First-principles data

ScNbN₂ (P6₃/mmc) by r²SCAN => volumetric mass density 6.38 g/cc, formation energy with respect to competing phases -107 meV per atom, cohesive energy Ec 6.87 eV per atom
AgReO4 (I41/a) by r2SCAN+rVV10 => volumetric mass density 7.36 g/cc, formation energy with respect to competing phases -151 meV per atom, cohesive energy Ec 5.19 eV per atom; vs experiment: density = 7.05 g/cm³ (298 K)
Pd₃Se₄ (Fd3̄m) by r²SCAN => volumetric mass density 7.19 g/cc, formation energy with respect to competing phases 36 meV per atom, cohesive energy Ec 3.53 eV per atom, electronic DOS g(EF) 0.46 per eV per atom
Sc₂GeTe₄ (C2/m) by vdW-DF-cx => volumetric mass density 5.53 g/cc, formation energy with respect to competing phases 40 meV per atom
Zr₃Au (Pm3̄m) by r²SCAN => volumetric mass density 9.35 g/cc, formation energy with respect to competing phases 127 meV per atom, cohesive energy Ec 5.37 eV per atom, electronic DOS g(EF) 1.60 per eV per atom
HgBeTe₂ (I4̄2d) by r2SCAN+rVV10 => volumetric mass density 6.97 g/cc, formation energy with respect to competing phases 13 meV per atom, cohesive energy Ec 2.71 eV per atom
CsEuAsTe₃ (P2₁/c) by r2SCAN+rVV10 => volumetric mass density 5.53 g/cc, formation energy with respect to competing phases 51 meV per atom, cohesive energy Ec 3.29 eV per atom
Ac₃Pt₈Au (R3m) by r²SCAN => volumetric mass density 16.64 g/cc, formation energy with respect to competing phases 6 meV per atom, cohesive energy Ec 5.92 eV per atom, electronic DOS g(EF) 0.56 per eV per atom
Cs₄MgCl₆ (R3̄c) by r2SCAN+rVV10 => volumetric mass density 3.38 g/cc, formation energy with respect to competing phases 21 meV per atom, cohesive energy Ec 3.49 eV per atom
LaMg₅Ni₂ (Immm) by r²SCAN => volumetric mass density 3.79 g/cc, formation energy with respect to competing phases 39 meV per atom, cohesive energy Ec 2.84 eV per atom, electronic DOS g(EF) 0.63 per eV per atom
Ca₂Ni₃O₈ (C2/m) by r2SCAN+U => volumetric mass density 4.44 g/cc, formation energy with respect to competing phases 29 meV per atom
SbSe₂ (C2/m) by r2SCAN+rVV10 => volumetric mass density 5.64 g/cc, formation energy with respect to competing phases -2 meV per atom, cohesive energy Ec 2.98 eV per atom
Ca₄MgFe₈O₁₇ (P1) by r2SCAN+U+rVV10 => volumetric mass density 4.31 g/cc, formation energy with respect to competing phases 26 meV per atom
La₅PSe₄ (I4/mmm) by r2SCAN+rVV10 => volumetric mass density 6.18 g/cc, formation energy with respect to competing phases 15 meV per atom, cohesive energy Ec 5.76 eV per atom, electronic DOS g(EF) 0.53 per eV per atom
Sc₃Al₂B₂ (Cmmm) by r²SCAN => volumetric mass density 3.31 g/cc, formation energy with respect to competing phases 25 meV per atom, cohesive energy Ec 5.16 eV per atom, electronic DOS g(EF) 0.30 per eV per atom
NiV2O6 (P42/mnm) by r2SCAN+U+rVV10 => volumetric mass density 4.88 g/cc, formation energy with respect to competing phases 81 meV per atom